Simulation summary

Ge (Fd-3m) with B on 3.12% of the Ge sites (1.4×10²¹ cm⁻³), periodic array of neutral dopants, at the undoped r2SCAN lattice, no spin-orbit coupling, conduction band edge taken at L by TASK on r²SCAN geometries (remark: the same calculation in HSE06 missed its lab check; the band edge that is followed isn't the host's outermost in this method) -> calculated Δ(E$_C$ − E$_V$) on doping for the host-like band edges -0.079 eV
3C-SiC (F-43m) with P on 3.12% of the Si sites (1.5×10²¹ cm⁻³), periodic array of neutral dopants, at the undoped r2SCAN lattice, no spin-orbit coupling by LAK on r²SCAN geometries (remark: the same calculation in HSE06 missed its lab check) -> calculated Δ(E$_C$ − E$_V$) on doping for the host-like band edges -0.044 eV
S-substituted InAs (F-43m, As-site dopant fraction 6.25%, dopant concentration 1.1×10²¹ cm⁻³), without spin-orbit coupling, r2SCAN+rVV10 cell size and shape kept as before doping, periodically spaced neutral dopants by LAK on r²SCAN geometries (remark: the same calculation in HSE06 missed its lab check) -> calculated Δ(E$_C$ − E$_V$) on doping for the host-like band edges -0.067 eV
crystalline Si$_3$Ge (P-4m2) with 7.5×10²⁰ cm⁻³ of In impurities at 2.08% Si-site occupancy, ordered alloy, periodic array of neutral dopants, site beside 2 Si and 2 Ge, at the undoped r2SCAN lattice, site symmetry mm2, no spin-orbit coupling by TASK on r²SCAN geometries (remark: the same calculation in HSE06 missed its lab check; another form is close in energy, and other methods may prefer it) -> calculated Δ(E$_C$ − E$_V$) on doping for the host-like band edges -0.118 eV